cubic TaIr12In3B2 in No. 224 was studied in r²SCAN, where its formation energy from the elements equals -0.33 eV per atom.

monoclinic Pt2Au2ZrO5 in No. 6 was studied in r²SCAN, where its formation energy from the elements equals -1.34 eV per atom.